Computed values

Q: What does r2SCAN give for the F(i)–Si(Ga) pair in InGaZnO4 in P2/m, no. 10 (ordered-cation model, N↑ − N↓ equivalent to 1 μB at q = +1 and 0 μB at q = 0, q = 0 not in its lowest-energy configuration but a metastable one) (remark: the same atoms are lower as another defect; one vibration describes it poorly; one charge would lose its carrier to a band; such values missed their lab check)?
A: The effective phonon energy ħΩ in charge state +1, along the +1/0 configuration coordinate is 16 meV, the Huang–Rhys factor on the q = 0 potential energy surface, starting from the q = +1 structure is 38, the effective phonon energy ħΩ in charge state 0, along the +1/0 configuration coordinate is 33 meV and the emission linewidth at 0 K for electron capture by the +1 charge state is 0.35 eV.

Task: estimate the r2SCAN result for N on O's site in theta-Al2O3 in C2/m (on the O site with 3 Al neighbours at a mean 1.79 Å, net spin 0 μB at charge +1 and 1 μB at charge 0) (remark: such values missed their lab check).
Answer: effective phonon energy ħΩ in charge state +1, along the +1/0 configuration coordinate 70 meV, reorganisation energy λ for q = 0, starting at the q = +1 equilibrium geometry 4.14 eV, Huang–Rhys factor on the q = 0 potential energy surface, starting from the q = +1 structure 90 and effective phonon energy ħΩ in charge state 0, along the +1/0 configuration coordinate 44 meV

Q: What does r2SCAN give for the O(i)–H(i) pair in bixbyite In2O3 (total magnetic moment 0 μB for q = +1 and 1 μB for q = 0, metastable configuration at q = +1) (remark: one charge is never the lowest (negative U); one vibration describes it poorly; such values missed their lab check)?
A: The effective phonon energy ħΩ in charge state +1, along the +1/0 configuration coordinate is 37 meV and the effective phonon energy ħΩ in charge state 0, along the +1/0 configuration coordinate is 28 meV.

Task: estimate the HSE06 result for the V(O)–Ba(Hf) pair in monoclinic HfO2 in P21/c, no. 14 (at the O site with 3 Hf neighbors (average distance 2.08 Å), spin moment 0 μB in the +2 charge state and 1 μB in the +1 charge state) (remark: one charge is never the lowest (negative U); one vibration describes it poorly; such values missed their lab check).
Answer: effective phonon energy ħΩ in charge state +2, along the +2/+1 configuration coordinate 56 meV and effective phonon energy ħΩ in charge state +1, along the +2/+1 configuration coordinate 30 meV

Q: What does HISS give for the Ca(Ga)–Be(Ga) pair in wurtzite GaN (total magnetic moment 0 μB for q = 0 and 1 μB for q = -1) (remark: one vibration describes it poorly; such values missed their lab check)?
A: The effective phonon energy ħΩ in charge state 0, along the 0/-1 configuration coordinate is 60 meV and the effective phonon energy ħΩ in charge state -1, along the 0/-1 configuration coordinate is 59 meV.

Q: What does r2SCAN give for the point defect B(Ge) in quartz-type GeO2 (total magnetic moment 2 μB for q = +1 and 1 μB for q = 0, metastable configuration at q = 0) (remark: the same atoms are lower as another defect; such values missed their lab check)?
A: The effective phonon energy ħΩ in charge state +1, along the +1/0 configuration coordinate is 18 meV, the reorganisation energy λ for q = 0, starting at the q = +1 equilibrium geometry is 0.94 eV, the Huang–Rhys factor on the q = 0 potential energy surface, starting from the q = +1 structure is 30, the effective phonon energy ħΩ in charge state 0, along the +1/0 configuration coordinate is 24 meV and the emission linewidth at 0 K for electron capture by the +1 charge state is 0.47 eV.

Q: What does HISS give for the point defect Ge(P) in zincblende InP (total magnetic moment 1 μB for q = 0 and 0 μB for q = -1) (remark: such values missed their lab check)?
A: The effective phonon energy ħΩ in charge state 0, along the 0/-1 configuration coordinate is 15 meV, the reorganisation energy λ for q = -1, starting at the q = 0 equilibrium geometry is 0.32 eV, the Huang–Rhys factor on the q = -1 potential energy surface, starting from the q = 0 structure is 15, the effective phonon energy ħΩ in charge state -1, along the 0/-1 configuration coordinate is 20 meV and the emission linewidth at 0 K for electron capture by the 0 charge state is 0.20 eV.

Task: estimate the HSE06 result for the point defect Al(Ti) in tetragonal SrTiO3 (total magnetic moment 1 μB for q = 0 and 0 μB for q = -1) (remark: one charge is never the lowest (negative U); depends on the cell's size; may include a distortion of the host itself; such values missed their lab check).
Answer: effective phonon energy ħΩ in charge state 0, along the 0/-1 configuration coordinate 30 meV, reorganisation energy λ for q = -1, starting at the q = 0 equilibrium geometry 1.18 eV, Huang–Rhys factor on the q = -1 potential energy surface, starting from the q = 0 structure 29, effective phonon energy ħΩ in charge state -1, along the 0/-1 configuration coordinate 34 meV and emission linewidth at 0 K for electron capture by the 0 charge state 0.56 eV

Q: What does HSE06 give for the H(i)–Mg(Al) pair in wurtzite AlN (total magnetic moment 1 μB for q = +1 and 0 μB for q = 0) (remark: such values missed their lab check)?
A: The effective phonon energy ħΩ in charge state +1, along the +1/0 configuration coordinate is 49 meV, the reorganisation energy λ for q = 0, starting at the q = +1 equilibrium geometry is 0.79 eV, the Huang–Rhys factor on the q = 0 potential energy surface, starting from the q = +1 structure is 11, the effective phonon energy ħΩ in charge state 0, along the +1/0 configuration coordinate is 63 meV and the emission linewidth at 0 K for electron capture by the +1 charge state is 0.59 eV.

Task: estimate the r2SCAN result for the point defect K(Ga) in β-Ga2O3 in C2/m, no. 12 (at the Ga site with 6 O neighbors (average distance 2.00 Å), spin moment 0 μB in the 0 charge state and 1 μB in the -1 charge state) (remark: one charge is never the lowest (negative U); such values missed their lab check).
Answer: effective phonon energy ħΩ in charge state 0, along the 0/-1 configuration coordinate 66 meV and effective phonon energy ħΩ in charge state -1, along the 0/-1 configuration coordinate 28 meV

Q: What does HSE06 give for the point defect Na(Ga) in zincblende GaAs (total magnetic moment 1 μB for q = -1 and 0 μB for q = -2) (remark: such values missed their lab check)?
A: The effective phonon energy ħΩ in charge state -1, along the -1/-2 configuration coordinate is 10 meV, the reorganisation energy λ for q = -2, starting at the q = -1 equilibrium geometry is 0.25 eV, the Huang–Rhys factor on the q = -2 potential energy surface, starting from the q = -1 structure is 24, the effective phonon energy ħΩ in charge state -2, along the -1/-2 configuration coordinate is 10 meV and the emission linewidth at 0 K for electron capture by the -1 charge state is 0.10 eV.